According to DFT-r2SCAN, monoclinic YbYAgS3 in C2/m has a mean ε2 over 800–2500 nm (interband only, no Drude term) of 4.0.
At the DFT-r2SCAN level, orthorhombic TaW2MoB4 in Pmm2 shows a mean ε2 over 800–2500 nm (interband only, no Drude term) of 46.
According to DFT-r2SCAN, orthorhombic Pd3Cu5 in Cmmm has a mean ε2 over 800–2500 nm (interband only, no Drude term) of 20.
At the DFT-r2SCAN level, La2YSnC in P4/mmm shows a mean ε2 over 800–2500 nm (interband only, no Drude term) of 18.
At the DFT-r2SCAN level, hexagonal Zr3RhPd2Zn3 in P-62m shows a mean ε2 over 800–2500 nm (interband only, no Drude term) of 39.
According to DFT-r2SCAN, CsRu2As2 in I4/mmm has a mean ε2 over 800–2500 nm (interband only, no Drude term) of 7.4.
According to DFT-r2SCAN, Pd2Pt2Cu in Immm has a mean ε2 over 800–2500 nm (interband only, no Drude term) of 72.
According to DFT-r2SCAN, Sc2Zn15Al2 in R-3m has a mean ε2 over 800–2500 nm (interband only, no Drude term) of 44.
At the DFT-r2SCAN level, Ti2Rh3Sn in P-3m1 shows a mean ε2 over 800–2500 nm (interband only, no Drude term) of 32.
According to DFT-r2SCAN, tetragonal Ca3MgAg4 in P4/mmm has a mean ε2 over 800–2500 nm (interband only, no Drude term) of 28.
At the DFT-r2SCAN level, tetragonal Hf2SiP3 in P-4m2 shows a mean ε2 over 800–2500 nm (interband only, no Drude term) of 20.
At the DFT-r2SCAN level, tetragonal SrCaRh2Ge2 in P4mm shows a mean ε2 over 800–2500 nm (interband only, no Drude term) of 19.
At the DFT-r2SCAN level, tetragonal La2Ni4AuP3 in P-4m2 shows a mean ε2 over 800–2500 nm (interband only, no Drude term) of 25.
According to DFT-r2SCAN, tetragonal Ni3Pt4Sb in I4/mmm has a mean ε2 over 800–2500 nm (interband only, no Drude term) of 48.
At the DFT-r2SCAN level, orthorhombic TaNiB3 in Cmcm shows a mean ε2 over 800–2500 nm (interband only, no Drude term) of 40.
According to DFT-r2SCAN, rhombohedral Mg3Sn2 in R-3c has a mean ε2 over 800–2500 nm (interband only, no Drude term) of 13.
At the DFT-r2SCAN level, tetragonal ThOs2Si2 in I4/mmm shows a mean ε2 over 800–2500 nm (interband only, no Drude term) of 20.
According to DFT-r2SCAN, orthorhombic Sc2ZnAl5 in Pbam has a mean ε2 over 800–2500 nm (interband only, no Drude term) of 17.
According to DFT-r2SCAN, orthorhombic Ac2Al3Si in Pmm2 has a mean ε2 over 800–2500 nm (interband only, no Drude term) of 20.
According to DFT-r2SCAN, orthorhombic Sc2HfSe4 in Cmmm has a mean ε2 over 800–2500 nm (interband only, no Drude term) of 4.8.
According to DFT-r2SCAN, tetragonal Sr2Pt4AuSb3 in P-4m2 has a mean ε2 over 800–2500 nm (interband only, no Drude term) of 20.
At the DFT-r2SCAN level, tetragonal SrAu2Sn2 in I4/mmm shows a mean ε2 over 800–2500 nm (interband only, no Drude term) of 15.
At the DFT-r2SCAN level, Nb5GaAs2 in I4/mcm shows a mean ε2 over 800–2500 nm (interband only, no Drude term) of 43.
According to r2SCAN+rVV10, monoclinic Y6ZnTe3Se2 in C2/m has a mean ε2 over 800–2500 nm (interband only, no Drude term) of 15.
At the DFT-r2SCAN level, orthorhombic SrY5In6 in Immm shows a mean ε2 over 800–2500 nm (interband only, no Drude term) of 28.
According to DFT-r2SCAN, trigonal LaYNi2P2 in P-3m1 has a mean ε2 over 800–2500 nm (interband only, no Drude term) of 19.
At the DFT-r2SCAN level, tetragonal Ba2Mg3AuSn4 in P-4m2 shows a mean ε2 over 800–2500 nm (interband only, no Drude term) of 18.
At the DFT-r2SCAN level, orthorhombic CaPd2Si in Pnma shows a mean ε2 over 800–2500 nm (interband only, no Drude term) of 27.
According to DFT-r2SCAN, rhombohedral Sc4MgAgGa2 in R-3m has a mean ε2 over 800–2500 nm (interband only, no Drude term) of 29.
According to DFT-r2SCAN, tetragonal HfTi2AlC in P4/mmm has a mean ε2 over 800–2500 nm (interband only, no Drude term) of 17.
At the DFT-r2SCAN level, ZrRhPt in P63/mmc shows a mean ε2 over 800–2500 nm (interband only, no Drude term) of 28.
At the DFT-r2SCAN level, monoclinic Zr2PtP in P2_1/m shows a mean ε2 over 800–2500 nm (interband only, no Drude term) of 32.